Computed values

Zr2GeSiO8 (Cmm2, No. 35), neutral vacancy on the Zr sublattice (V_Zr) (site 2 of 2), 24-atom cell / PBE (remark: doubtful) / net spin magnetic moment per cell: 3.953 μ_B
Fe4LaSb12 (Im-3, No. 204) / PBE (remark: doubtful) / density of electronic states g(E) within roughly 0.4 eV on either side of the Fermi level: 0.379 states/eV per atom / spin polarization near the Fermi level: -50.33 %
bismuth antimonide (BiSb) (R3m, No. 160), (11-20) surface, 4.4 Å film / LAK / ionization energy: 4.3 eV
ZnWO4 (P2/c) / vdW-DF / computed smallest direct gap: 2.799 eV
FePtNi2 (Pmmm), (110) surface, 6.4 Å film / PBE / workfunction: 5.1 eV
HfTiSi2O8 (I-4m2), N substituting for O (site 2 of 2), 1 in 24 / PBE / net spin magnetic moment per cell: 1 μ_B / largest local spin magnetic moment μ_spin: 0.508 μ_B
ZnYSiN3 (Cc, No. 9) / r2SCAN (remark: doubtful) / direction-averaged hole mass mh (harmonic mean): 1.599 mₑ
Sn, (111) film, about 8 Å thick, with Sb for the outermost Sn / PBE / workfunction: 4.5 eV
wurtzite aluminium nitride / B3LYP / computed largest gap near EF: 6.155 eV / computed HOMO-LUMO gap: 6.155 eV; vs measured: band gap 6.2 eV (2H, 300 K)
TiCo6Si2Ge4 (P-6m2) / PBE / formation energy: -0.3 eV atom⁻¹
HfZrSi2O8 (I-4m2), neutral Si vacancy (site 1 of 2), 36-atom cell / PBEsol / net spin magnetic moment per cell: 4 μ_B / largest local spin magnetic moment μ_spin: 0.697 μ_B
lead(II) selenide (PbSe) (Cmcm, No. 63), ultrathin sheet, 1 layer / rev-vdW-DF2 / electron band mass: 0.12 mₑ
WVN2 (Imm2, No. 44) / PBEsol / density of electronic states g(E) within roughly 0.4 eV on either side of the Fermi level: 0.476 states/eV per atom
chromium monoarsenide (CrAs), film with its surfaces parallel to the (010) planes, about 7 Å thick / r2SCAN / density of electronic states g(E) within roughly 0.2 eV on either side of the Fermi level: 0.375 states/eV per atom / spin polarization near the Fermi level: 91.25 % / largest local spin magnetic moment μ_spin: 3.378 μ_B
CuZrSiP (P4/nmm, No. 129), neutral vacancy on the P sublattice (V_P), 32-atom cell, from the pure elements / MACE-MPA-0 (machine-learned potential) / energy of formation: 2.5 eV
AlGaBAs3 (P3m1, No. 156), neutral Al-on-Ga antisite (Al_Ga), 24-atom cell, from the pure elements / SCAN (remark: doubtful: it includes the strain energy of another functional's geometry) / energy of formation: -0.4 eV
SnNbS4 (P2/m, No. 10) / PBE+D3(BJ) / unit-cell parameter a: 5.590 Å / lattice parameter b: 3.507 Å / c-axis length: 6.442 Å / D_calc: 4.468 g cm⁻³ / average nearest-neighbor distance ⟨dNN⟩: 2.491 Å / β (conventional cell): 90.66 degrees
(100)-oriented theta-aluminium oxide surface, 5.8 Å film / PBEsol (remark: doubtful: it includes the strain energy of another functional's geometry) / surface energy σ: 0.7 J/m2; vs measured: Al2O3 (phase not stated): mean surface energy 0.905 J/m² (polycrystal)
(10-10)-oriented Ti2CN surface (R-3m, No. 166), 5.2 Å film / PBEsol / density of electronic states g(E) within roughly 0.2 eV on either side of the Fermi level: 0.642 states/eV per atom
(100)-oriented CdSb2 surface (Pna21, No. 33), 17.0 Å film / PBE / electron affinity: 3.6 eV
GeSi2N4 (Pm, No. 6), neutral vacancy on the N sublattice (V_N) (site 2 of 8), 28-atom cell / PBE (remark: doubtful) / net spin magnetic moment per cell: 0.958 μ_B
TiZrC2 (Pmmn, No. 59) / PBEsol / unit-cell parameter a: 3.174 Å / lattice parameter b: 4.513 Å / c-axis length: 6.340 Å / D_calc: 5.966 g cm⁻³ / average nearest-neighbor distance ⟨dNN⟩: 2.201 Å / smallest interatomic separation: 2.170 Å
B4As2BiSb (P-42m, No. 111) / PBE / ΔH_mix relative to B2AsSb (P-4m2) and B2AsBi (P-4m2): 3.662 meV/atom
(110)-oriented zinc-blende indium(III) antimonide surface (F-43m, No. 216), 7.0 Å film / r2SCAN / computed electronic band gap: 0.4 eV; vs measured: bulk InSb (sphalerite, F-43m): band gap 0.17 eV (300 K, direct)